First-principles data

Compound & Space group & Functional & net magnetic moment μ [μB/atom] \\
\hline
MnP-type RhAs & - & DFT-HSE06 & 0.0 \\
triclinic PtSc$_{6}$Cl$_{10}$ & P-1 & r2SCAN+rVV10 & 0.0 \\
triclinic Sr$_{3}$Cu$_{2}$Mo$_{4}$O$_{16}$ & P-1 & DFT-HSE06 & 0.0 \\
PbBi2V2MoO12 & P-4 & DFT-r2SCAN & 0.0 \\
Rh5IrAs3 & Amm2 & DFT-r2SCAN & 0.0 \\
tetragonal CoZn$_{3}$ & I4/mmm & r2SCAN+rVV10 & 0.0 \\
orthorhombic Li$_{4}$CaZn & Cmmm & DFT-r2SCAN & 0.0 \\
monoclinic Os$_{2}$Te$_{3}$Se & P2$_{1}$ & r2SCAN+rVV10 & 0.0 \\
orthorhombic WMo$_{2}$Te$_{6}$ & Cmcm & r2SCAN+rVV10 & 0.0 \\
hexagonal Sc$_{2}$Zr$_{3}$ZnSb$_{3}$ & P6$_{3}$/mcm & r2SCAN+rVV10 & 0.0 \\
tetragonal ReGaAl & I4mm & DFT-r2SCAN & 0.3 \\
orthorhombic Lu$_{2}$HfO$_{5}$ & Pnma & DFT-r2SCAN & 0.0 \\